DFT results

r²SCAN+rVV10 gives a free-standing (011) film of 8 cation layers cut from monoclinic (P21/c) HfO2 (with 5 H2O taken up on each face per 37 Å² cell) (remark: not checked against measurements; some molecules are loosely bound and turn easily; sensitive to the arrangement of H; the k-mesh can miss a band edge) an electron affinity (mean of both faces) of 1.15 eV.
r²SCAN+rVV10 gives an unsupported 6-cation-layer ZrO2 (-111) slab cleaved from the monoclinic P21/c phase (bare, doped with 2 N for O and 1 O vacancy per 44 Å² cell, dopants in the second cation layer) (remark: not checked against measurements; includes a move of the O vacancy to the surface; the k-mesh can miss a band edge) an electron affinity (face near the dopants) of 2.51 eV, an electron affinity (far face) of 2.97 eV and a calculated band gap (counting any surface states) of 3.81 eV.
one-shot HSE06 on r²SCAN+rVV10 orbitals and geometries gives a free-standing slab model of the anatase (I41/amd) TiO2 (101) surface containing 6 cation layers (2 In_Ti and 1 V_O in a bare 2×1 cell of 39 Å², dopants in the first subsurface cation layer) (remark: not checked against measurements; one-shot gaps come out too wide in this compound; the k-mesh can miss a band edge) an electron affinity (face near the dopants) of 3.66 eV, an electron affinity (far face) of 4.16 eV and a calculated band gap (counting any surface states) of 4.14 eV.
one-shot HSE06 on r²SCAN+rVV10 orbitals and geometries gives a slab model of the orthorhombic Pca21 Hf0.5Zr0.5O2 (011) surface (free-standing, 8 cation layers) (polar c axis, alternate Hf and Zr layers, under -3% biaxial strain, OH⁻/H⁺ capping, 1 of each per 35 Å² cell, OH⁻ on the positive face and H⁺ on the negative face) (remark: not checked against measurements; it may have no barrier to the lower form; sensitive to the arrangement of H; only metastable; the k-mesh can miss a band edge) an electron affinity (polarization's positive face) of 2.63 eV and an electron affinity (polarization's negative face) of 1.54 eV.
one-shot HSE06 on r²SCAN+rVV10 orbitals and geometries predicts that a substrate-free film with 6 layers of cations cut parallel to (100) from a theta-phase Al2O3 crystal (C2/m) (2×1, each face 1 × (O → 2 Cl) per 33 Å² cell, cell for indices 11.8 × 2.9 × 5.6 Å) (remark: not checked against measurements; the k-mesh can miss a band edge) has an electron affinity (from the bulk band edge, mean of both faces) of 3.85 eV.
one-shot HSE06 on r²SCAN+rVV10 orbitals and geometries predicts that a free-standing (101) film of 6 cation layers cut from anatase (I41/amd) TiO2 (2×1 cell, bare, doped with 2 Al for Ti and 1 O vacancy per 39 Å² cell, dopants in the middle layers) (remark: not checked against measurements; one-shot gaps come out too wide in this compound; the k-mesh can miss a band edge) has an electron affinity (face with the higher vacuum level) of 4.25 eV, an electron affinity (face with the lower vacuum level) of 4.09 eV and a calculated band gap (counting any surface states) of 4.25 eV.
one-shot HSE06 on r²SCAN+rVV10 orbitals and geometries gives a freestanding rutile-type TiO2 (P42/mnm) nanosheet with (110) faces and a thickness of 6 cation layers (Lu-doped on Ti sites in a 2×1 cell, 2 Lu and 1 O vacancy per 38 Å² cell, bare, dopants in the outermost cation layer) (remark: not checked against measurements; one-shot gaps come out too wide in this compound; the k-mesh can miss a band edge; 4f levels left out) an electron affinity (face near the dopants) of 3.85 eV, an electron affinity (far face) of 4.40 eV and a calculated band gap (counting any surface states) of 3.89 eV.
one-shot HSE06 on r²SCAN+rVV10 orbitals and geometries gives the 4-cation-layer brookite TiO2(210) slab in vacuum (indexed with a = 9.2 Å, b = 5.4 Å, c = 5.1 Å, coverage of 7 H2O per 73 Å² on each surface) (remark: not checked against measurements; some molecules are loosely bound and turn easily; sensitive to the arrangement of H; one-shot gaps come out too wide in this compound; the k-mesh can miss a band edge) an electron affinity (from the bulk band edge, mean of both faces) of 3.21 eV.
one-shot HSE06 on r²SCAN+rVV10 orbitals and geometries predicts that a free-standing (101) film of 6 cation layers cut from rutile (P42/mnm) GeO2 (2×1 cell, with 1 × (O replaced by 2 F) on each face per 46 Å² cell) (remark: not checked against measurements; the k-mesh can miss a band edge) has an electron affinity (from the bulk band edge, mean of both faces) of 6.49 eV.
one-shot HSE06 on r²SCAN+rVV10 orbitals and geometries predicts that an unsupported 6-cation-layer HfO2 (-111) slab cleaved from the monoclinic P21/c phase (Be-doped in the first subsurface cation layer, 1 Be on Hf sites and 1 oxygen vacancy per 44 Å², unpassivated) (remark: not checked against measurements; includes a move of the O vacancy to the surface; the k-mesh can miss a band edge) has an electron affinity (face near the dopants) of 1.84 eV.
one-shot HSE06 on r²SCAN+rVV10 orbitals and geometries gives an unsupported (100)-oriented slab of 6 cation layers from the P42/mnm body-centred tetragonal polymorph of ZnO (planes indexed in a 5.5 × 5.5 × 3.3 Å lattice, (2×1) surface mesh, loading of 2 HF/36 Å² on each face) (remark: not checked against measurements; sensitive to the arrangement of H; the k-mesh can miss a band edge) an electron affinity (from the bulk band edge, mean of both faces) of 5.58 eV.
one-shot HSE06 on r²SCAN+rVV10 orbitals and geometries predicts that a free-standing wurtzite (P6_3mc) GaN(11-20) slab with 10 cation layers (H2O uptake: 3 per 29 Å² per face) (remark: not checked against measurements; sensitive to the arrangement of H; the k-mesh can miss a band edge) has an electron affinity (from the bulk band edge, mean of both faces) of 3.08 eV.
one-shot HSE06 on r²SCAN+rVV10 orbitals and geometries predicts that a substrate-free cubic CeO2 film (Fm-3m fluorite phase, (111) orientation, 5 cation layers) (HF uptake: 5 per 51 Å² per face) (remark: not checked against measurements; some molecules are loosely bound and turn easily; sensitive to the arrangement of H; one-shot gaps come out too wide in this compound; the k-mesh can miss a band edge) has an electron affinity (from the bulk band edge, mean of both faces) of 4.14 eV.
one-shot HSE06 on r²SCAN+rVV10 orbitals and geometries predicts that a free-standing slab model of the anatase (I41/amd) TiO2 (101) surface containing 6 cation layers (1 Ce_Ti in a bare 2×1 cell of 39 Å², dopants in the innermost layers) (remark: not checked against measurements; one-shot gaps come out too wide in this compound; the k-mesh can miss a band edge) has an electron affinity (face with the higher vacuum level) of 4.00 eV, an electron affinity (face with the lower vacuum level) of 3.96 eV and a calculated band gap (counting any surface states) of 4.36 eV.